First-principles data

At the harmonic transition-state theory on RPBE//rev-vdW-DF2 level, NHNH_ad → 2 NH_ad on Ru(0001) shows a log10 of the forward rate constant in s⁻¹ (200 °C) of 6.3, a log10 of the forward rate constant in s⁻¹ (300 °C) of 7.5, a log10 of the forward rate constant in s⁻¹ (400 °C) of 8.4, a log10 of the backward rate constant in s⁻¹ (300 °C, per site at unit coverages) of -11.5 and a log10 of the reaction probability per collision from the gas (300 °C) of 0.0.